DFT results

* HfN2Zr2 (space group C2/m): DFT (r2SCAN) rigidity modulus 99 GPa, Young modulus 256 GPa
* Ti2Ta3B6 (space group Cmmm): DFT (r2SCAN) ρ 10.27 g/cm3, decomposition energy ΔE_d (compound minus competing phases) 26 meV atom⁻¹, atomisation energy per atom 7.34 eV/atom, electronic DOS g(E_F) 0.18 per eV per atom
* ordered MgTe0.5Se0.5 (space group R3m): DFT (r2SCAN) E_f -1.24 eV/atom
* RbAu3Ga2 (space group Pnma), (100) surface: DFT (r2SCAN) work function 3.02 eV